low-density amorphous InGaZnO4 (5.53 g/cm³), Ga atom (neighbours O at 1.76, 1.82 and 1.94 Å; H at 1.72 Å; nearest metal Zn at 3.03 Å; 1.72 Å from the defect) at an O vacancy holding one H (charge +1; as H on metal; the missing O was bonded to 1 In and 2 Ga; nearest metals Ga at 1.8 Å, Ga at 1.8 Å, In at 2.2 Å, Zn at 3.4 Å and In at 3.4 Å)
functional: r2SCAN meta-GGA
remark: not checked against measurements; a learned potential made the glass; without the cell's charged background, about 0.2 eV higher per unit of positive charge; with the core hole its sign may differ
initial-state Ga 1s binding-energy shift (relative to its element's mean in the defect-free film): 0.93 eV
initial-state Ga 1s binding-energy shift (relative to the same atom without the defect): 0.84 eV

amorphous In-Ga oxide (In:Ga = 1:2), Ga atom (bonded to 4 O; 3.58 Å from the defect) at an O vacancy (charge +2; the missing O was bonded to 2 In and 2 Ga; nearest metals In at 2.1 Å, Ga at 2.4 Å, Ga at 2.5 Å, In at 2.5 Å and Ga at 3.6 Å)
functional: r2SCAN meta-GGA
remark: not checked against measurements; a learned potential made the glass; without the cell's charged background, about 0.2 eV higher per unit of positive charge; with the core hole its sign may differ
initial-state Ga 1s binding-energy shift (relative to its element's mean in the defect-free film): 0.23 eV
initial-state Ga 1s binding-energy shift (relative to the same atom without the defect): 0.15 eV

amorphous In-Ga oxide (In:Ga = 1:5), Ga atom (bonded to 5 O; 3.97 Å from the defect) at an O vacancy holding one H (charge -1; as H on metal; the missing O was bonded to 3 Ga; nearest metals Ga at 1.6 Å, In at 1.8 Å, Ga at 2.1 Å, Ga at 3.1 Å and Ga at 3.4 Å)
functional: r2SCAN meta-GGA
remark: not checked against measurements; a learned potential made the glass; metals trap two of the electrons, and in HSE06 such forms are almost never as stable as charge +1; without the cell's charged background, about 0.2 eV higher per unit of positive charge; with the core hole its sign may differ
initial-state Ga 1s binding-energy shift (relative to its element's mean in the defect-free film): 0.08 eV
initial-state Ga 1s binding-energy shift (relative to the same atom without the defect): -0.18 eV

amorphous In-Ga-Zn oxide (In:Ga:Zn = 2:3:1), Ga atom (bonded to 5 O; to 4 O without the defect; 2.96 Å from the defect) at interstitial H (charge -1; as H on metal; nearest metals Zn at 1.6 Å, Ga at 1.9 Å, Zn at 2.3 Å, Ga at 2.8 Å and Ga at 3.0 Å)
functional: r2SCAN meta-GGA
remark: not checked against measurements; a learned potential made the glass; usually not the lowest form at this charge; without the cell's charged background, about 0.2 eV higher per unit of positive charge; with the core hole its sign may differ
initial-state Ga 1s binding-energy shift (relative to its element's mean in the defect-free film): -0.21 eV
initial-state Ga 1s binding-energy shift (relative to the same atom without the defect): -0.32 eV